Simulation summary

According to HSE06, interstitial Br in amorphous SiO2 (mean over sites) (remark: this method failed its lab check; a learned potential made the glass; HSE06 spreads holes too much in silica) has a donor level (+1/0) above E$_v$ of 1.79 eV, a donor level (+1/0) below E$_c$ of 5.70 eV, an acceptor level (0/-1) above E$_v$ of 3.98 eV and an acceptor level (0/-1) below E$_c$ of 3.51 eV.